Simulation summary

Zr3TaAu8 (Immm) / SevenNet-0 (machine-learned potential) / formation energy per atom -0.41 eV per atom
TaTe₄W (Cmm2) / MACE-MPA-0 (machine-learned potential) (remark: doubtful: it includes the strain energy of another functional's geometry) / formation energy per atom -0.22 eV per atom
VPt3Se4Te4 (P3m1), spins ferromagnetic / vdW-DF2 (remark: doubtful: it includes the strain energy of another functional's geometry) / formation energy per atom -0.09 eV per atom
HgPd₂Pt₅ (I4/mmm) / MACE-MPA-0 (machine-learned potential) / formation energy per atom 0.02 eV per atom